Calculated properties

We ran HSE06 on r²SCAN geometries on an O atom (bonded to 3 Ga; 3.80 Å from the defect) at interstitial H (charge -1; as a hydroxyl; nearest metals Ga at 2.2 Å, Zn at 2.4 Å, Zn at 2.5 Å, Ga at 2.5 Å and Zn at 2.6 Å) in amorphous In-Ga-Zn-O (In:Ga:Zn = 1:2:1) (remark: such values missed their lab check; a learned potential made the glass; metals trap two of the electrons, and in HSE06 such forms are almost never as stable as charge +1; includes a lasting rearrangement of the glass) and found that its C_Q(¹⁷O) is 6.16 MHz. We ran DFT (r2SCAN) on an O atom (bonded to 1 In and 2 Ga; to 1 In and 3 Ga without the defect; 2.60 Å from the defect) at an O vacancy holding one H (charge -1; as H on metal; the missing O was bonded to 1 In, 2 Ga and 1 Zn; nearest metals Zn at 1.6 Å, Ga at 2.0 Å, Ga at 2.1 Å, In at 2.5 Å and Ga at 2.9 Å) in amorphous In-Ga-Zn-O (In:Ga:Zn = 2:3:1) (remark: such values missed their lab check; a learned potential made the glass; it may ionize in a larger cell; metals trap two of the electrons, and in HSE06 such forms are almost never as stable as charge +1) and found that its C_Q(¹⁷O) is -4.86 MHz and its electric field gradient asymmetry parameter is 0.85. We ran r²SCAN-D4/SMD//B3LYP-D4 with no outer waters and a literature proton hydration energy on the aqueous half-reaction [Ce(C2H6O7P2)(H2O)7]²⁺ + e⁻ ⇌ [Ce(C2H6O7P2)(H2O)6]⁺ + H2O (ligand, in any protonation state: 1-hydroxyethane-1,1-diphosphonate) (remark: the same calculation in ωB97M-V/SMD missed its lab check; the method's mean absolute error on like measurements is 0.26 V; Ce's f orbital was held fixed, which can move it by several kJ/mol) and found that its standard-state reduction potential referenced to SHE is 0.98 V. We ran DFT (r2SCAN) on a Zn atom (bonded to 4 O; 2.57 Å from the defect) at interstitial H (charge +1; as a hydroxyl; nearest metals Zn at 2.4 Å, Zn at 2.4 Å, Zn at 2.5 Å, Zn at 2.6 Å and In at 2.6 Å) in a-InZnO (In:Zn = 1:2) (remark: not checked against measurements; a learned potential made the glass; without the cell's charged background, about 0.2 eV higher per unit of positive charge; with the core hole its sign may differ) and found that its Zn 1s binding energy shift in the initial-state approximation, relative to the Zn mean in the pristine film is 0.31 eV and its Zn 1s binding energy shift in the initial-state approximation, relative to the same atom without the defect is 0.14 eV. We ran HSE06 + transition-state theory with r²SCAN prefactors on O_i in a-In-Zn-O (In:Zn = 1:5) (mean across sites) (remark: a learned potential made the glass; not checked against measurements; it may sooner change its charge at most sites; a lower hop is often missed) and found that its log10 of the O-O bond-switching rate per second to another O pair over the lowest barrier, charge 0, T = 100 °C is -5.4, its log10 of the O-O bond-switching rate per second to another O pair over the lowest barrier, charge 0, T = 250 °C is -0.1 and its log10 of the O-O bond-switching rate per second to another O pair over the lowest barrier, charge 0, T = 400 °C is 2.9. We ran CCSD(T) with measured sublimation enthalpies and rev-vdW-DF2's formation energy of the solid on the reaction WO2Cl2(g) + 5/3 Si3H8(g) → WSi2(s) + SiCl2(g) + 2 SiO(g) + 20/3 H2(g) and found that its 298 K reaction enthalpy is 0.96 eV. When Cl at a vacancy trap on the C sublattice of Al1 C1 V2 in P6_3/mmc, hexagonal (Cl in 6-fold V coordination) is calculated with DFT (r2SCAN), the smallest ħω of the three localized Cl modes in a rigid host lattice is 48 meV, the Cl vibrational energy ħω (middle of three modes, frozen host lattice) is 53 meV and the highest of the three localised-mode energies of chlorine (frozen host) is 53 meV. When the reaction Co(iPr-amd)2(g) + 7/18 (CH3)2NNH2(g) → Co(s) + 17/9 HiPr-amd(g) + 7/18 CH3NCH2(g) + 5/18 CH3CN(g) + 1/3 HCN(g) (HiPr-amd: N,N'-diisopropylacetamidine, iPr-amd: N,N'-diisopropylacetamidinate) is calculated with optB88-vdW//rev-vdW-DF2 (remark: this method missed its lab check, putting depositions too far uphill), the ΔE_elec of reaction is -0.54 eV, the Gibbs reaction energy at 200 °C, all gases at 1 bar each is -1.99 eV, the Gibbs reaction energy at 300 °C, all gases at 1 bar each is -2.28 eV and the Gibbs reaction energy at 400 °C, all gases at 1 bar each is -2.56 eV. We ran DFT (r2SCAN) on an O atom (bonded to 4 In at 2.19 to 2.22 Å) in amorphous In-Ga-Zn-O (In:Ga:Zn = 4:1:1) (defect-free quenched configuration #5) (remark: such values missed their lab check; a learned potential made the glass) and found that its C_Q(¹⁷O) is 3.70 MHz and its electric field gradient asymmetry parameter is 0.24. When Hf_Si near the o-phase Hf0.5Zr0.5O2(100)/amorphous SiO2 heterointerface (at a depth of 2.1 Å in amorphous SiO2 from interface 2, 4-fold coordinated by O) is calculated with DFT (r2SCAN) (remark: one site in one model; shallow levels aren't counted; includes a wider rearrangement of the stack; its depth differs with its charge), the stable charge state (E_F at VBM of orthorhombic Hf0.5Zr0.5O2) is 3 e and the stable charge q for E_F at the CBM of orthorhombic Hf0.5Zr0.5O2 is 0.00 e. We ran rev-vdW-DF2 on NH2NH adsorbed on Mo(321) already carrying 3.0 (CH3)3CN adsorbates per square nanometre (1.67 nm² surface supercell) (remark: this method missed its lab check on clean surfaces; the layer rearranges into a lower form than its reference; the search may have missed a lower arrangement of the layer; the clean surface's cell may differ in width) and found that its change in E_ads with respect to the pristine surface (positive = less strongly bound) is 0.33 eV. When the reaction Rh(EtCp)(chd)(g) + 9/2 CH3OH(g) → Rh(s) + 13/2 C2H4(g) + 9/2 HCHO(g) (chd: 1,3-cyclohexadiene) is calculated with rev-vdW-DF2 (remark: this method missed its lab check, putting depositions too far uphill), the ΔE_elec of reaction is 6.83 eV, the Gibbs reaction energy at 200 °C, all gases at 1 bar each is 1.67 eV, the Gibbs reaction energy at 300 °C, all gases at 1 bar each is 0.77 eV and the Gibbs reaction energy at 400 °C, all gases at 1 bar each is -0.13 eV. When Hg_{Ga} in alpha-GaN (charge 0, spin 1/2, about Cs symmetry, nucleus: Ga with 4 N at 1.94 to 1.95 Å, 3.51 Å from the atom with the most spin) is calculated with r²SCAN on HSE06 geometries, the ⁶⁹Ga nuclear quadrupole coupling eQV_zz/h is 1.69 MHz and the Voronoi atomic spin population ρ is -0.002 electrons. When the reaction Se-Se + H2O → Se-OH + H-Se of one molecule with one Se-Se bond in amorphous As2Se3 network (one 2.36 Å Se–Se bond picked for a low transition state, attacked Se bonded to 1 Se and 1 As, leaving Se bonded to 1 Se and 1 As at 99° to the bond) is calculated with PBE0-D3(BJ) on r²SCAN+rVV10 geometries (remark: barely checked against measurements; a learned potential made the glass; probably about 0.2 eV too low, to judge by coupled cluster on molecules; a higher saddle may lie on the way), the transition-state energy relative to the gas-phase molecule and pristine glass is 1.24 eV and the reaction barrier measured from the molecule's most stable state beside the bond is 1.43 eV. We ran ωB97M-V/C-PCM//B3LYP-D4 on Si-O bond breaking by acid hydrolysis (H3O⁺, aqueous) in the Si(OH)2F-OSi(OH)3 cluster model of SiO2 (cluster-continuum, 1 added explicit waters, etchant at 1 M, addition–elimination via an adduct) (remark: this method missed its lab check; with so few waters the separated reactants lie too high, so the etchant seems too reactive) and found that its ΔG of the reactant complex vs. separated reactants (25 °C) is 25.1 kJ mol⁻¹, its Gibbs free energy change at 25 °C from the separated reactants to transition state 1 (Si-O bond-forming step) is 56.8 kJ mol⁻¹, its ΔG(INT1, adduct) at 25 °C relative to separated reactants is 56.8 kJ mol⁻¹, its ΔG of TS2 vs. separated reactants (H transfer, 25 °C) is 87.2 kJ mol⁻¹, its G_rel of intermediate 2 (adduct, 25 °C, reference: reactants at infinite separation) is 81.6 kJ mol⁻¹ and its Gibbs free energy change at 25 °C from the isolated reactants to the third transition state (transfer of hydrogen) is 86.3 kJ mol⁻¹. When the Si_{B}–C_{B} center in hexagonal BN (at the measured lattice, charge +1, spin 1/2, about C1 symmetry, nucleus: N with 2 B at 1.43 to 1.44 Å and 1 Si at 1.68 Å, 1.68 Å from the atom with the most spin) is calculated with r²SCAN on HSE06 geometries, the ¹⁴N NQCC is -1.31 MHz and the Voronoi atomic spin population ρ is 0.068 electrons. When W on Hf's site next to interstitial H in monoclinic HfO2 in P21/c (charge +1, spin 1, about C1 symmetry, nucleus: W with 7 O at 2.01 to 2.19 Å, part of the defect and with the most spin) is calculated with PBEsol on HSE06 geometries, the Voronoi atomic spin population ρ is 1.407 electrons. When the etch step (*O)3Si(OH) + HF(g) + NH3(g) → (*O)2SiF(OH) + *OH + NH3(g) (HF breaking the Si-O back bond, with NH3 as the proton's relay) on amorphous SiO2 with 4.1 OH per nm² (at a site where one Si atom starts bonded to O at 1.59, O at 1.61, O at 1.64, O at 1.65 Å, 1.45 nm² cell) is calculated with r²SCAN+rVV10 (remark: a proton is already shared or passed in the adsorbed state; one patch of a glass that a learned potential made; one site of one small amorphous model; the surface is metastable, as it has a lower form), the zero-point correction to the co-adsorption energy of both molecules before reaction is 0.16 eV. We ran RPBE//r²SCAN+rVV10 on a neutral Ga atom on Ge's site in clean Ge(001)-(2×1) under −3.0% biaxial strain (surface cell area 1.20 nm²) (remark: r2SCAN+rVV10 missed its lab check) and found that its segregation energy to the first (top) atomic layer from the 9th (negative = energetically favored) is -0.40 eV, its segregation energy from layer 9 to layer 2, negative if favorable is -0.02 eV, its energy change on moving the atom from the ninth to the third layer, between dimer rows is -0.13 eV, its E_seg(9→3), site below a dimer row, negative = favourable is -0.05 eV, its E_seg(9→4), inter-row site, negative = favourable is -0.06 eV and its E(layer 4, under a dimer row) − E(layer 9) is 0.02 eV. We ran r²SCAN molecular dynamics on the recoil ejection of SiF from the surface of Si(100)(2×1) with OH–Si–Si–H dimers all oriented the same way in the row, after F replaces 0.8 OH/nm² (8.701 eV center-of-mass recoil of SiF along the outward normal, with its Si atom 2.11 Å below the highest atom and 3 Si-Si bonds to the substrate, cell area 1.18 nm², T = 0 K, one trajectory) and found that its backward pull on the SiF unit 101.8 fs into the trajectory is 0.91 eV/Å and its backward pull on the SiF unit 128.8 fs into the trajectory is 0.49 eV/Å. We ran harmonic transition-state theory on optB88-vdW//rev-vdW-DF2 on the reaction Ru(cyclo[CH2CHCHCHCHCH])(PhEt)* → Ru(PhEt)* + cyclo[CH2CHCHCHCHCH]* on Ru(10-11) (PhEt: ethylbenzene) (remark: the same calculation in rev-vdW-DF2 missed its lab check on barriers; an adsorbate's ring lies on the surface, and has nearly left its metal; the saddle is mainly another motion than the bond's breaking) and found that its log10 of the forward rate coefficient in s⁻¹ at 200 °C is 10.2, its log10 of the forward rate coefficient in s⁻¹ at 300 °C is 10.7 and its log10 of the forward rate coefficient in s⁻¹ at 400 °C is 11.1. We ran DFT (r2SCAN) on a Ga atom (bonded to 4 O; 2.71 Å from the defect) at an O vacancy holding two H (charge 0; as two H on metals; the missing O was bonded to 3 Ga; nearest metals Ga at 1.7 Å, Ga at 1.9 Å, Ga at 2.1 Å, Zn at 2.9 Å and Ga at 3.0 Å) in amorphous Ga-Zn oxide (Ga:Zn = 5:1) (remark: such values missed their lab check; a learned potential made the glass) and found that its ⁷¹Ga quadrupolar coupling constant C_Q is -8.8 MHz and its electric field gradient asymmetry parameter is 0.67. When Al on Ti's site next to F on O's site in tetragonal SrTiO3 in I4/mcm (charge +1, spin 1/2, on the O site with 4 Sr and 2 Ti at a mean 2.49 Å, about C1 symmetry, nucleus: O with 2 Ti at 1.93 to 1.99 Å and 2 Sr at 2.65 to 2.66 Å, 2.83 Å from the atom with the most spin) is calculated with hybrid DFT (HSE06) (remark: some of the distortion may be the host's own), the p-orbital spin population in the atom's PAW sphere is 0.027 electrons. When Pd_{Mg} in Mg1 O1 in Fm-3m, cubic (μ_tot(q = 0) = 2 μB, μ_tot(q = -1) = 1 μB) is calculated with hybrid DFT (HSE06) (remark: such values missed their lab check), the 0 K emission peak width (FWHM) for capture of a CBM electron by the 0 charge state is 0.70 eV and the free-to-bound emission linewidth at 0 K (hole capture in charge state -1) is 0.69 eV. We ran rev-vdW-DF2 on the reaction cyclo[CCHCHCHCHCH]* → cyclo[CCCHCHCHCH]* + H* on Pt(111) (remark: not checked against measurements) and found that its ΔE_rxn (species adsorbed separately) is 0.05 eV. When antisite disorder in Ru2Al3 in I4/mmm (long-range order parameter 0.00, where 1 is ordered and 0 random, begun with parallel moments) is calculated with DFT (PBEsol) (remark: the lattice partly rebuilt itself on relaxing; a cell changed shape, which a film might not allow; relaxed without spin), the electronic density of states at the Fermi energy, N(E_F) is 0.54 states/(eV atom) and the ΔE per atom with respect to the ideal crystal is 0.320 eV atom⁻¹. When I_{Se} in 2H-MoSe2 (chemical potentials referenced to the elemental phases) is calculated with rev-vdW-DF2 with HSE06 band edges (remark: not checked against measurements), the midgap formation energy is 1.56 eV and the thermodynamically stable charge state at E_F = E_VBM + E_g/2 is 1 e. We ran RPBE on Cd1 Te1 in F-43m, cubic (stretched equally in all directions within (110), thickness unconstrained) (remark: past the first instability in r2SCAN) and found that its average biaxial true stress at 12% equibiaxial strain is 4.34 GPa, its average biaxial true stress at 14% equibiaxial strain is 4.40 GPa, its average biaxial true stress at 15% equibiaxial strain is 4.35 GPa and its average biaxial true stress at 16% equibiaxial strain is 4.23 GPa. We ran RPBE on diffusion of the interstitial C along the coincidence interface of Al3Sc(111) with N-terminated TiN(111) (near-coincidence 1:4 cell, rotated through 0°, TiN layer under -3.4% and -3.4% in-plane strain) (remark: the same calculation in r2SCAN missed its lab check; an idealized interface) and found that its activation energy for migration along [10-1] is 1.02 eV, its activation energy for migration along [-12-1] is 1.02 eV, its lowest-direction migration energy relative to bulk is -0.73 eV and its migration barrier in the easiest direction minus the bulk's, plus the segregation energy is -0.83 eV. We ran hybrid DFT (HSE06) on the Y_{Zr}–Ga_{Hf} center in ordered Hf0.5Zr0.5O2 in Pc, monoclinic (polar orthorhombic phase, Hf and Zr in alternate (001) planes, charge -1, spin 1/2, about C1 symmetry, nucleus: Hf with 7 O at 2.03 to 2.28 Å, 4.58 Å from the atom with the most spin) (remark: this charge is never the stable one; the isotropic part lacks core polarization) and found that its ¹⁷⁷Hf A-tensor eigenvalue of smallest magnitude is 2.87 MHz, its ¹⁷⁷Hf principal hyperfine coupling constant (middle by magnitude) is 2.92 MHz and its hafnium-177 hyperfine interaction tensor eigenvalue farthest from zero is 6.09 MHz. When S_{O} in monoclinic Ga2O3 (O site surrounded by 3 Ga atoms averaging 1.91 Å away, m_tot(q = +4) = 0 μB, m_tot(q = +3) = 1 μB, q = +4 not in its ground-state configuration) is calculated with DD-r²SCAN (remark: it has rearranged away from the named sites; the same atoms are lower as another defect; a lower electronic state was found; one charge is never the lowest (negative U); one vibration describes it poorly; the host also self-traps holes; from an extrapolated curve; such barriers missed their lab check, and real ones can be far lower), the non-radiative hole-capture barrier by Marcus theory, starting from charge state +3 is 0.04 eV. When tantalum-doped c-SrTiO3 (Pm-3m) (Ta on 12.5% of Ti sites, 2.1×10²¹ Ta atoms per cm³) (neutral dopants in a periodic supercell, undoped r2SCAN lattice parameters, without SOC) is calculated with LAK on r²SCAN geometries (remark: not checked against measurements; forms that distort the whole host were lower), the scattering potential of the dopant for conduction electrons (product of cell volume and r.m.s. matrix element, wave vector change 0.80 Å⁻¹, 0.09 eV from the band edge) is 9 eV Å³.